Computed values

compound  space group  functional  result  measured
Li2NaSbBr6  R3  HSE06 hybrid DFT  computed least direct gap 3.86 eV; computed band gap with spin-orbit coupling 3.53 eV; computed least direct gap with spin-orbit coupling 3.55 eV  -
GaBeLiCl4  P2_1/m  HSE06 hybrid DFT  computed least direct gap 5.23 eV; computed band gap with spin-orbit coupling 4.86 eV  -
NH4BePO4  Pna2_1  HSE06 hybrid DFT  computed least direct gap 7.13 eV; computed band gap with spin-orbit coupling 7.13 eV  -
AcNiLiF6  P312  HSE06 hybrid DFT  computed least direct gap 6.56 eV; computed band gap with spin-orbit coupling 6.51 eV  -
HfP2S6  Fdd2  HSE06 hybrid DFT  computed least direct gap 3.36 eV; computed band gap with spin-orbit coupling 3.24 eV; computed least direct gap with spin-orbit coupling 3.32 eV  -
NiSeO4  C2/c  HSE06 hybrid DFT  computed least direct gap 4.22 eV  -
jamesonite (FePb4Sb6S14)  -  HSE06 hybrid DFT  computed least direct gap 1.99 eV  -
Au3PoO6  C2/m  HSE06 hybrid DFT  computed least direct gap 1.12 eV  -
PuSe2Br2  P-1  HSE06 hybrid DFT  computed least direct gap 0.94 eV  -
K2NaNpO5  Immm  r2SCAN meta-GGA  computed least direct gap 1.29 eV; computed band gap with spin-orbit coupling 0.90 eV  -
RaVSe3  Cmc21  HSE06 hybrid DFT  computed least direct gap 0.50 eV; computed band gap with spin-orbit coupling 0.35 eV  -
La3NbO7  Cmcm  GW (G0W0@r2SCAN)  computed least direct gap 4.95 eV; quasiparticle weight at valence top 0.76; quasiparticle weight at conduction bottom 0.79; computed band gap with spin-orbit coupling 4.85 eV; computed least direct gap with spin-orbit coupling 4.94 eV  La3NbO7 (phase not stated): band gap 3.9 eV (powder)
NbInF6  R-3  GW (G0W0@r2SCAN)  computed least direct gap 6.11 eV; quasiparticle weight at valence top 0.81; quasiparticle weight at conduction bottom 0.78; computed band gap with spin-orbit coupling 6.08 eV; computed least direct gap with spin-orbit coupling 6.08 eV  -
Ga2Ca5Sb6  Pbam  HSE06 hybrid DFT  computed least direct gap 0.37 eV; computed band gap with spin-orbit coupling 0.30 eV; computed least direct gap with spin-orbit coupling 0.30 eV  optical gap 0.43 eV (Ca5Ga2As6 type, optical absorption)
C14H14BrNO4  P2_1  HSE06 hybrid DFT  computed least direct gap 3.47 eV; computed band gap with spin-orbit coupling 3.45 eV  -
Al2B3O8H  Pnma  HSE06 hybrid DFT  computed least direct gap 7.26 eV; computed band gap with spin-orbit coupling 7.26 eV  -